DFT results

1. K3MgCuBiO6 (space group C2, no. 5): r2SCAN+rVV10 net magnetic moment 0.08 μB/atom
2. MnIrCoGe (space group F-43m, no. 216), under 12 GPa pressure: SCAN net magnetic moment 1.25 μB/atom
3. LaMnSbO6 (space group P312, no. 149), -3% (10-10) biaxial strain, out-of-plane dimension fixed: DFT (LDA) net magnetic moment 0.33 μB/atom
4. TbCu2Al3 (space group P6/mmm): DFT-PBEsol net magnetic moment 0.97 μB/atom
5. L12 MnNi3 (space group Pm-3m, no. 221): LDA (VWN) net magnetic moment 1.09 μB/atom; vs lab value: saturation moment per atom = 1.1 μB (Cu3Au(L1_2) type, ordered, extrapolated to 0 K, highest reported value)
6. L12 Mn3Ge (space group Pm-3m): r2SCAN+SOC net magnetic moment 2.35 μB/atom; vs lab value: Mn3Ge (D0_22, I4/mmm): saturation moment per atom = 0.23 μB (298 K, composition Mn3.4Ge)
7. CuV2O6 (space group P-1), -1% uniaxial strain along [001]: DFT-HSE06 net magnetic moment 0.11 μB/atom
8. ScRhNi2 (space group P4/mmm, no. 123): r2SCAN+rVV10 net magnetic moment 0.28 μB/atom
9. TiCoS2 (space group P-31m, no. 162): WC net magnetic moment 0.59 μB/atom
10. Co2Pt8ZnCd (space group I4/mmm): AM05 net magnetic moment 0.45 μB/atom
11. CoCu (space group P6_3/mmc, no. 194): DFT (LDA) net magnetic moment 0.71 μB/atom
12. MnFe7 (space group Fm-3m, no. 225), lattice parameters set to MnNi7 values: DFT-PBEsol (remark: doubtful) net magnetic moment 0.24 μB/atom